Simulation summary

With HSE06 hybrid DFT, we obtain for a neutral S interstitial in Zn6S2SeTe3 (Cm, no. 8) (36-atom cell) a calculated largest E_g near the Fermi energy of 1.876 eV and a calculated occupied-unoccupied gap of 1.876 eV.